First-principles data

compound  system  method  Hirshfeld charge on the V atom [e]  least positive Hirshfeld charge on one ethyl ligand [e]  most positive Hirshfeld charge on one ethyl ligand [e]  Hirshfeld charge on the hydroxo ligand [e]
gaseous VEt3(OH)⁺  singlet, cation of: triethyl(hydroxo)vanadium  ωB97X-D3(BJ)  0.54  0.12  0.22  0.00